Cl6 Cs2 Mn1 Tl1, thin film exposing the (110) face, film thickness ~8 Å, plane indexed on the ordered lattice, Br replacing the outermost Cl atoms / r2SCAN / density of states N(E) averaged over approximately E_F ± 0.2 eV: 0.281 states/eV per atom / spin polarization near the Fermi level: 100 % / largest single-site spin moment (m_max): 3.902 μ_B
Ni2 Si1 (#189), (10-10) surface plane, film 16.6 angstroms in thickness / HSE06 / work function: 4.93 eV [observed: Ni2 Si1 (Pnma): work function 4.79 eV (polycrystal)]
Hg2 In1 Se1 (#12), (010) surface plane, film 10.2 angstroms in thickness / N12 / valence band maximum below the vacuum level: 4.23 eV
ZrNi2Ga, (110) film, about 8 Å thick, with Al for the outermost Ga / AM05 / density of states N(E) averaged over approximately E_F ± 0.2 eV: 0.581 states/eV per atom
Ba1 Fe2 O6 Sr2 (#139), (101) surface plane, film 11.3 angstroms in thickness / PBEsol (remark: not the ground state) / surface formation energy: 0.73 J/m2
Cd1 Hg3 S5 Zn1 (#8), Ga substituting for Hg (site 3 of 3), substituted fraction x = 1/9 / PET-MAD-S 1.6+D3(BJ) (machine-learned potential) / substitutional energy: -1.29 eV
ordered GaP0.75Sb0.25 (#156) / HSE06 / calculated largest gap near E_F: 0.211 eV / calculated HOMO-LUMO gap: 0.211 eV
Al1 Cu9 Ni1 Ru1 (#156), neutral Cu vacancy defect (next to 8 Cu), pure-element reservoirs, 36-atom supercell / optB88-vdW (remark: doubtful: it includes the strain energy of another functional's geometry) / ΔE_f: 0.47 eV
Y2Ir3GaSi4 (C222), Sn substituting for Si (site 3 of 3), 1 in 12 / PBEsol / substitutional energy: 0.80 eV
Be1 Hg1 Te5 Zn3 (#44), (100) surface plane, film 8.5 angstroms in thickness / HSE06 / calculated band-gap energy: 2.03 eV
Ca2IrPdZn (Imm2), (100) surface, 8.3 Å film / r2SCAN (remark: doubtful) / density of states N(E) averaged over approximately E_F ± 0.2 eV: 0.385 states/eV per atom
ZrNbNi2Ge4 (P4mm) / PBEsol / atomic volume: 15.2 Å³ per atom